crystal	system	functional	remark	initial-state chemical shift of the Ga 1s binding energy from its mean in the defect-free film [eV]	initial-state Ga 1s core-level binding energy shift relative to the same atom in the defect-free structure [eV]
a-InGaZnO4 obtained at a quenching rate of 3 K ps⁻¹	Ga atom (neighbours O at 1.82, 1.84 and 1.96 Å; H at 1.72 and 1.76 Å; nearest metal Zn at 2.89 Å; 1.66 Å from the defect) at an O vacancy holding two H (charge 0; as two H on metals; the missing O was bonded to 2 In, 1 Ga and 1 Zn; nearest metals Ga at 1.7 Å, Zn at 2.0 Å, In at 2.2 Å, In at 2.6 Å and Zn at 3.3 Å)	r2SCAN	not checked against measurements; a learned potential made the glass; with the core hole its sign may differ	0.11	0.30